{"formula": "Mo", "sg": "Im-3m, No. 229", "case": "cleavage through a sheet of Se on Mo sites in the (100) plane, selenium sheet concentration 2.52/nm², equivalent to 1 in every 4 primitive planar cells, neutral supercell, split at an interlayer distance of 1.58 Å", "xc": "r²SCAN", "remark": "r2SCAN probably overstates the clean faces' magnetism", "energy per unit area to pull the two half-crystals rigidly apart by 0.25 Å [J m⁻²]": 0.417, "energy per unit area to pull the two half-crystals rigidly apart by 0.45 Å [J m⁻²]": 1.052, "energy per unit area to pull the two half-crystals rigidly apart by 0.58 Å [J m⁻²]": 1.509, "energy per unit area to pull the two half-crystals rigidly apart by 0.65 Å [J m⁻²]": 1.757, "energy per unit area to pull the two half-crystals rigidly apart by 0.9 Å [J m⁻²]": 2.603, "energy per unit area to pull the two half-crystals rigidly apart by 1.4 Å [J m⁻²]": 3.970}